First-principles data

Formula  Space group  System  Functional  Average strain perpendicular to the loading direction [%]
ZrTaCN  P4/mmm, #123  +1.6% uniaxial strain parallel to [001]  DFT (r2SCAN)  -0.222